{"formula": "PdLaSi", "sg": "I41md", "case": "+0.75% uniaxial strain parallel to [110]", "xc": "PBEsol", "softest optical mode frequency at q = 0 (negative if unstable) [1/cm]": 72.41}
{"formula": "BiAu2LiCl6", "sg": "R-3", "xc": "SevenNet-0+D3(BJ) (machine-learned potential)", "softest optical mode frequency at q = 0 (negative if unstable) [1/cm]": -37.81}
{"formula": "CoTiSi", "sg": "P63mc", "xc": "HSE06", "softest optical mode frequency at q = 0 (negative if unstable) [1/cm]": 76.16}
{"formula": "CsCl-type rhodium aluminide", "case": "(110) in-plane biaxial strain of -3%", "xc": "LDA", "softest optical mode frequency at q = 0 (negative if unstable) [1/cm]": 275.4}